Calculations on an In atom (bonded to 5 O; 3.31 Å from the defect) at an O vacancy holding one H (charge +1; as H on metal; the missing O was bonded to 2 In and 2 Zn; nearest metals In at 2.2 Å, Zn at 2.3 Å, Zn at 3.2 Å, In at 3.3 Å and Ga at 3.5 Å) in low-density amorphous structure of InGaZnO4 at 5.24 grams per cubic centimetre with LAK on r2SCAN geometries (remark: such values missed their lab check, which had only other elements; a learned potential made the glass; includes a lasting rearrangement of the glass) yield a quadrupole coupling C_Q of ¹¹⁵In of -310 MHz.